Simulation summary

DFT (r2SCAN) predicts that a sheet of ZrTe2I2 (on the lattice of ThTe2I2) has a mean nearest-neighbour distance of 2.896 Å, a thickness excluding van der Waals radii of 4.634 Å and a Zr-site bond length averaged over the 8 nearest neighbours of 3.081 Å.